Calculations on PtIrNb2Ca (space group Fmm2) with PBEsol (remark: doubtful: the cell and its end members may not have kept one structure) yield an energy of mixing from CaNb2Ir2 and CaNb2Pt2 in the I4/mmm structure of 3.225 meV/atom.